Calculated properties

cubic Co$_{4}$AlSi$_{3}$ (space group Im-3m) by r2SCAN -> E$_{form}$ -0.5 eV atom⁻¹
tetragonal TiPtAu (space group I4mm) by rev-vdW-DF2 (remark: doubtful: it includes the strain energy of another functional's geometry) -> E$_{form}$ -0.7 eV atom⁻¹
rhombohedral Co$_{2}$Ag$_{3}$ (space group R-3m) by r2SCAN -> E$_{form}$ 0.4 eV atom⁻¹
orthorhombic Al$_{2}$Se$_{2}$Te (space group Immm) by HSE06 -> E$_{form}$ -0.7 eV atom⁻¹
orthorhombic iron diboride (space group Pmmn) by r2SCAN -> E$_{form}$ -0.1 eV atom⁻¹
HfSn2GeO8 (space group Cmm2) by PBEsol -> E$_{form}$ -2.1 eV atom⁻¹
Pt5Li (space group P4/mmm) by r2SCAN -> E$_{form}$ -0.2 eV atom⁻¹
monoclinic Cs$_{2}$KInBr$_{2}$Cl$_{2}$ (space group P2/m) by revTPSS (remark: doubtful: it includes the strain energy of another functional's geometry) -> E$_{form}$ -1.6 eV atom⁻¹